Crystal	System	Functional	Remark	Result
layer of NH adsorbed on the silicon-terminated (021) face of C49-TiSi2 (indexed with a < c < b)	A = 1.36 nm²	rev-vdW-DF2	not checked against measurements; the surface itself rearranges; a forced packing, past saturation	average formation energy per adsorbate with respect to NH3 and H2 gases, 16.2 adsorbates/nm² -0.26 eV
an adlayer of atomic Si on Si/Ti-terminated Ti5Si3(0001)	1.44 nm² cell	optB88-vdW//rev-vdW-DF2	not checked against measurements; the program warned about an electronic state	average formation energy per adsorbate with respect to SiH4 and H2 gases, 0.7 adsorbates/nm² -0.37 eV
atomic F adlayer on Ru(0001)	A = 1.02 nm²	rev-vdW-DF2	-	E_f per adsorbate at 1.0 nm⁻² (average, referenced to F2(g)) -3.10 eV; E_f per adsorbate at 3.9 nm⁻² (average, referenced to F2(g)) -3.09 eV; E_f per adsorbate at 5.9 nm⁻² (average, referenced to F2(g)) -3.09 eV; E_f per adsorbate at 7.9 nm⁻² (average, referenced to F2(g)) -3.06 eV; E_f per adsorbate at 9.8 nm⁻² (average, referenced to F2(g)) -2.99 eV; E_f per adsorbate at 11.8 nm⁻² (average, referenced to F2(g)) -2.91 eV
an adlayer of BH on Pt(111)	1.29 nm² cell	rev-vdW-DF2	-	average formation energy per adsorbate with respect to BH3 and H2 gases, 0.8 adsorbates/nm² -2.34 eV; average formation energy per adsorbate with respect to BH3 and H2 gases, 2.3 adsorbates/nm² -2.31 eV; average formation energy per adsorbate with respect to BH3 and H2 gases, 4.7 adsorbates/nm² -2.23 eV; average formation energy per adsorbate with respect to BH3 and H2 gases, 7.0 adsorbates/nm² -2.16 eV; average formation energy per adsorbate with respect to BH3 and H2 gases, 9.3 adsorbates/nm² -2.05 eV; average formation energy per adsorbate with respect to BH3 and H2 gases, 11.7 adsorbates/nm² -1.94 eV
atomic N adlayer on the Sc/Si-terminated ScSi(010) surface (c < a < b)	A = 1.16 nm²	RPBE//rev-vdW-DF2	not checked against measurements; lies above a mixture of thinner and denser layers in rev-vdW-DF2	E_f per adsorbate at 3.4 nm⁻² (average, referenced to N2(g)) -0.70 eV; E_f per adsorbate at 5.2 nm⁻² (average, referenced to N2(g)) -0.71 eV
CN/RuAl(100) adlayer system with Al termination	A = 1.07 nm²	r²SCAN+rVV10//rev-vdW-DF2	not checked against measurements; the surface itself rearranges; may be far too high, as forms that rebuild the surface were set aside	adsorbate formation energy, averaged over all adsorbates at 10.2/nm², with respect to CH4(g), NH3(g) and H2(g) 2.77 eV
an adlayer of TiCp on Al-terminated γ-TiAl(110)	1.83 nm² cell	RPBE//rev-vdW-DF2	not checked against measurements; the program warned about an electronic state	average formation energy per adsorbate at a coverage of 0.5 nm⁻², relative to bulk Ti and gas-phase CH4 and H2 4.83 eV; average formation energy per adsorbate at a coverage of 1.1 nm⁻², relative to bulk Ti and gas-phase CH4 and H2 4.86 eV; average formation energy per adsorbate at a coverage of 1.6 nm⁻², relative to bulk Ti and gas-phase CH4 and H2 4.96 eV; average formation energy per adsorbate at a coverage of 2.2 nm⁻², relative to bulk Ti and gas-phase CH4 and H2 5.00 eV; average formation energy per adsorbate at a coverage of 3.3 nm⁻², relative to bulk Ti and gas-phase CH4 and H2 5.40 eV; average formation energy per adsorbate at a coverage of 3.8 nm⁻², relative to bulk Ti and gas-phase CH4 and H2 5.58 eV
adsorbed NH2 layer on Si-terminated h-MoSi2(10-11)	A = 1.07 nm²	RPBE//rev-vdW-DF2	not checked against measurements; the surface itself rearranges	average formation energy per adsorbate with respect to NH3 and H2 gases, 7.5 adsorbates/nm² -0.33 eV; average formation energy per adsorbate with respect to NH3 and H2 gases, 9.4 adsorbates/nm² -0.24 eV; average formation energy per adsorbate with respect to NH3 and H2 gases, 11.2 adsorbates/nm² -0.18 eV; average formation energy per adsorbate with respect to NH3 and H2 gases, 12.2 adsorbates/nm² -0.12 eV; average formation energy per adsorbate with respect to NH3 and H2 gases, 13.1 adsorbates/nm² 0.02 eV
Me-amd/Al3Sc(111) (Al/Sc-terminated)	1.16 nm² cell, Me-amd: N,N'-dimethylacetamidinate	rev-vdW-DF2	not checked against measurements; the surface itself rearranges; a forced packing, past saturation	adsorbate formation energy, averaged over all adsorbates at 4.3/nm², with respect to CH4(g), NH3(g) and H2(g) 3.83 eV
SiH/Mo(321)	A = 1.11 nm²	r²SCAN+rVV10//rev-vdW-DF2	at best metastable in rev-vdW-DF2	average formation energy per adsorbate with respect to SiH4 and H2 gases, 16.2 adsorbates/nm² -0.97 eV
Cl adatom layer on CoAl(110) terminated by both Al and Co atoms	A = 0.91 nm²	rev-vdW-DF2	not checked against measurements	E_f per adsorbate at 9.9 nm⁻² (average, referenced to Cl2(g)) -1.92 eV
CN-covered Si-terminated ZrSi2(021) (c < a < b setting)	A = 0.92 nm²	optB88-vdW//rev-vdW-DF2	not checked against measurements; lies above a mixture of thinner and denser layers in rev-vdW-DF2	adsorbate formation energy, averaged over all adsorbates at 4.4/nm², with respect to CH4(g), NH3(g) and H2(g) 2.02 eV; adsorbate formation energy, averaged over all adsorbates at 6.6/nm², with respect to CH4(g), NH3(g) and H2(g) 2.17 eV
adlayer of dmap on Cu(111)	0.9 nm² cell, dmap: 1-dimethylamino-2-propoxide	RPBE//rev-vdW-DF2	not checked against measurements; the surface itself rearranges; at best metastable in rev-vdW-DF2; a forced packing, past saturation	⟨ΔE_f⟩ per adsorbate at 5.5 nm⁻² vs. CH4(g), H2O(g), NH3(g), H2(g) 8.54 eV
an adlayer of atomic N on Ni/Si-terminated NiSi(010) (axes b < a < c)	1.16 nm² cell	r²SCAN+rVV10//rev-vdW-DF2	not checked against measurements; the surface itself rearranges; may be too high, as it was run without spin	E_f per adsorbate at 8.7 nm⁻² (average, referenced to N2(g)) -0.97 eV; E_f per adsorbate at 10.4 nm⁻² (average, referenced to N2(g)) -0.82 eV; E_f per adsorbate at 12.1 nm⁻² (average, referenced to N2(g)) -0.72 eV; E_f per adsorbate at 13.9 nm⁻² (average, referenced to N2(g)) -0.60 eV
SiF/Ir(111)	A = 1.03 nm²	r²SCAN+rVV10//rev-vdW-DF2	the surface itself rearranges	adsorbate formation energy, averaged over all adsorbates at 11.6/nm², with respect to HF(g), SiH4(g) and H2(g) -2.82 eV
P/Mo3Si(110) adlayer system with atomic P on the Si termination	A = 1.35 nm²	optB88-vdW//rev-vdW-DF2	not checked against measurements; at best metastable in rev-vdW-DF2	average formation energy per adsorbate with respect to PH3 and H2 gases, 17.7 adsorbates/nm² -0.24 eV; average formation energy per adsorbate with respect to PH3 and H2 gases, 18.5 adsorbates/nm² -0.19 eV
F adatom layer on NiAl(110) terminated by both Al and Ni atoms	A = 0.94 nm²	optB88-vdW//rev-vdW-DF2	not checked against measurements; lies above a mixture of thinner and denser layers in rev-vdW-DF2	E_f per adsorbate at 4.3 nm⁻² (average, referenced to F2(g)) -3.89 eV; E_f per adsorbate at 6.4 nm⁻² (average, referenced to F2(g)) -3.84 eV; E_f per adsorbate at 8.5 nm⁻² (average, referenced to F2(g)) -3.85 eV; E_f per adsorbate at 10.7 nm⁻² (average, referenced to F2(g)) -3.86 eV
CH3O adlayer on the Si-terminated IrSi(011) surface (axes b < a < c)	A = 1.57 nm²	r²SCAN+rVV10//rev-vdW-DF2	not checked against measurements; the surface itself rearranges	adsorbate formation energy, averaged over all adsorbates at 6.4/nm², with respect to CH4(g), H2O(g) and H2(g) -0.01 eV; adsorbate formation energy, averaged over all adsorbates at 7.6/nm², with respect to CH4(g), H2O(g) and H2(g) 0.19 eV; adsorbate formation energy, averaged over all adsorbates at 8.9/nm², with respect to CH4(g), H2O(g) and H2(g) 0.33 eV; adsorbate formation energy, averaged over all adsorbates at 10.2/nm², with respect to CH4(g), H2O(g) and H2(g) 0.48 eV
hafnium adlayer on HfN(100) with mixed Hf/N termination	A = 1.03 nm²	RPBE//rev-vdW-DF2	not checked against measurements; the program warned about an electronic state	average formation energy per adsorbed species at 1.0 per square nanometre, referred to solid hafnium 2.42 eV; average formation energy per adsorbed species at 9.7 per square nanometre, referred to solid hafnium 0.14 eV; average formation energy per adsorbed species at 12.7 per square nanometre, referred to solid hafnium 0.37 eV
OH/NiSi2(111) adlayer system with Si termination	A = 1.15 nm²	optB88-vdW//rev-vdW-DF2	not checked against measurements	average formation energy per adsorbate with respect to H2O and H2 gases, 0.9 adsorbates/nm² -1.21 eV; average formation energy per adsorbate with respect to H2O and H2 gases, 3.5 adsorbates/nm² -1.21 eV; average formation energy per adsorbate with respect to H2O and H2 gases, 5.2 adsorbates/nm² -1.17 eV; average formation energy per adsorbate with respect to H2O and H2 gases, 7.8 adsorbates/nm² -1.12 eV
atomic C adsorbed on Ni-terminated δ-Ni2Si(100) (axes b < a < c)	A = 1.05 nm²	rev-vdW-DF2	not checked against measurements; the surface itself rearranges	average formation energy per adsorbate with respect to CH4 and H2 gases, 3.8 adsorbates/nm² 2.63 eV; average formation energy per adsorbate with respect to CH4 and H2 gases, 5.7 adsorbates/nm² 2.70 eV
an adlayer of atomic P on Ru/Si-terminated CsCl-type RuSi(110)	0.97 nm² cell	rev-vdW-DF2	not checked against measurements	average formation energy per adsorbate with respect to PH3 and H2 gases, 1.0 adsorbates/nm² -0.83 eV; average formation energy per adsorbate with respect to PH3 and H2 gases, 4.1 adsorbates/nm² -0.86 eV; average formation energy per adsorbate with respect to PH3 and H2 gases, 6.2 adsorbates/nm² -0.84 eV; average formation energy per adsorbate with respect to PH3 and H2 gases, 8.2 adsorbates/nm² -0.78 eV; average formation energy per adsorbate with respect to PH3 and H2 gases, 10.3 adsorbates/nm² -0.73 eV; average formation energy per adsorbate with respect to PH3 and H2 gases, 14.4 adsorbates/nm² -0.52 eV
an adlayer of C2H5 on Al/Rh-terminated RhAl(110)	1.01 nm² cell	optB88-vdW//rev-vdW-DF2	not checked against measurements; at best metastable in rev-vdW-DF2; a forced packing, past saturation	average formation energy per adsorbate with respect to CH4 and H2 gases, 11.9 adsorbates/nm² 3.11 eV
an adlayer of atomic F on W(110)	1.14 nm² cell	rev-vdW-DF2	may be far too high, as forms that rebuild the surface were set aside	E_f per adsorbate at 22.8 nm⁻² (average, referenced to F2(g)) -2.99 eV